Simulation summary

Compound & Case & Functional & Remark & Result \\
\hline
elementary step CHCCHCHCHO* + * → CHCCHCHCO* + H* on Mo(110) & - & rev-vdW-DF2 & this method missed its lab check & activation barrier from the adsorbed reactant 0.28 eV; energy of the transition state relative to the gas-phase reactant -5.94 eV \\
elementary step N$_2$O* → N$_2$* + O* on EtCp-covered Ru(0001) (1.9 EtCp nm⁻²) & surface cell area 1.59 nm² & r²SCAN+rVV10//rev-vdW-DF2 & the same calculation in rev-vdW-DF2 missed its lab check on clean surfaces' barriers; the barrier may be too high, as the path starts above the reactants' lowest state; the saddle has no imaginary mode on a rigid slab; the saddle is mainly another motion than the bond's breaking & activation barrier from the adsorbed reactant 0.64 eV; reverse activation barrier from the separately adsorbed products 3.23 eV; energy of the transition state relative to the gas-phase reactant -1.21 eV \\